Computed values

Task: estimate the DFT (r2SCAN) result for N(O) in Ba₂YAuO₆ [Fm3̄m] (1 in 24).
Answer: lattice parameter a 8.401 Å, average distance from the dopant site to its 2 nearest neighbors 2.123 Å and ΔV_atom/V_atom 0.460 %